formula; space group; theory; bulk modulus B [GPa]
Rh7Pt3; C2/m; r²SCAN; 281